Computed values

## MgSc2Cd [Fm-3m]
TPSS results
average DOS within approximately ±0.2 eV of the Fermi level: 1.084 states/eV per atom
Fermi velocity averaged over the Fermi surface: 2.377 10⁵ m/s